{"compound": "Pb3NbZr2O9", "space_group": "Cmmm, No. 65", "system": "at a pressure of 12 GPa", "method": "r²SCAN", "volume [Å³/atom]": 13.3}
{"compound": "HfSi2", "space_group": "I4/mmm", "method": "r²SCAN", "lowest optical phonon at the zone centre (negative if imaginary) [cm⁻¹]": 169.7}